Calculated properties

| compound | symmetry | functional | lowest zone-center optical phonon frequency (negative if imaginary) [1/cm] |
|---|---|---|---|
| orthorhombic SrSiO3 | P212121, No. 19 | rigid-ion Morse (force field) | 33.98 |